initially bare 4H-SiC(11-20), after adsorbing 18.6 F per nm², 1.07 nm² cell | r²SCAN+rVV10 (remark: a rebuilt layer, which a real surface needn't reach) | mean Bader charge before the modification (lifted surface Si bonded to 3 F of the added atoms) 2.76 e | mean Bader charge after the modification (lifted surface Si bonded to 3 F of the added atoms) 3.30 e | mean length of the intact back bonds to C before the modification (lifted surface Si bonded to 3 F of the added atoms) 1.772 Å | mean length of the intact back bonds to C after the modification (lifted surface Si bonded to 3 F of the added atoms) 1.869 Å
wurtzite AlN (space group P63mc), Hf on Al's site next to a vacancy of N, net spin 2 μB at charge 0 and 1 μB at charge -1 | DFT (r2SCAN) (remark: such values missed their lab check) | emission width at 0 K (hole capture at charge -1) 0.51 eV
alpha-Al2O3, Ga–F complex (Ga(Al)–F(O)), lowest-energy configuration for each charge state | hybrid DFT (HSE06) (remark: its two charges lie on unlike sites or axes; not checked against measurements) | transition level above valence band (+1/-1) 6.58 eV | pressure coefficient of the transition level's height above the valence band (+1/-1) 31 meV/GPa | pressure coefficient of the transition level's depth below the conduction band (+1/-1) 20 meV/GPa
gaseous SiCl3(hmds), name: (bis(trimethylsilyl)amino)trichlorosilane | G0W0@ωB97X-D3(BJ)//ωB97X-D3(BJ) (remark: not checked against measurements) | binding energy of occupied level 17 (counted from the highest, with levels of like energy grouped) 22.1 eV | binding energy of occupied level 18 (counted from the highest, with levels of like energy grouped) 23.1 eV | binding energy of occupied level 19 (counted from the highest, with levels of like energy grouped) 25.1 eV | binding energy of occupied level 20 (counted from the highest, with levels of like energy grouped) 25.4 eV | binding energy of occupied level 21 (counted from the highest, with levels of like energy grouped) 26.6 eV
the reaction Al(iPr-amd)(CH3)* → Al(iPr-amd)* + CH3* on Al/Cu-terminated θ-CuAl2(101), iPr-amd: N,N'-diisopropylacetamidinate | RPBE//rev-vdW-DF2 (remark: this method puts whole depositions too far uphill) | reaction energy (each species adsorbed separately) -0.17 eV
AlP (F-43m) with Sn replacing 3.12% of the Al atoms (7.6×10²⁰ cm⁻³), periodically doped with neutral impurities, r2SCAN cell parameters from before doping, excluding SOC | LAK on r²SCAN geometries (remark: the same calculation in HSE06 missed its lab check) | theoretical change in the band gap on doping (between the host-like band edges) -0.017 eV
zincblende AlAs (space group F-43m), Al antisite on the As site, total magnetic moment 3 μB for q = +1 and 2 μB for q = 0 | hybrid DFT (HSE06) | transition level above valence band (+1/0) 0.75 eV | transition level below conduction band (+1/0) 1.34 eV
a-InGaZnO (In:Ga:Zn = 4:1:1), O atom (neighbours In at 2.12 Å (which has 6 O), In at 2.16 Å (6 O), In at 2.17 Å (6 O), In at 2.26 Å (5 O)), pristine, quenched model 5, 1 eV broadening, energies calibrated against the measured ZnO peak | r²SCAN with half a core hole (remark: not checked against measurements; a learned potential made the glass) | peak cross-section of the O K-edge absorption (1st of 2 peaks) 0.82 Mb | peak cross-section of the O K-edge absorption (2nd of 2 peaks) 1.35 Mb